Computed values

At the PBEsol ΔSCF on r²SCAN+rVV10 geometries level, a C atom (bonded to 3 H and C) of intact adsorbed butanal on Mo(110)-(2×1) with 0.5 ML of O in threefold hollow sites (adsorbate coverage of 0.89 per nm²) (remark: not checked against measurements; the hole is probably overscreened in this small cell) shows a core-level C 1s binding-energy shift (relative to C bonded to 3 H and C in gaseous butanal, after adding the adsorbate-free surface's work function) of -1.00 eV.
At the r2SCAN level, a Zn atom (bonded to 4 O at 1.96 to 2.08 Å) in InGaZnO4 (amorphous) (no defects, quench #5) (remark: such values missed their lab check; a learned potential made the glass) shows a quadrupole coupling C_Q of ⁶⁷Zn of -18.4 MHz and a field-gradient asymmetry η of 0.83.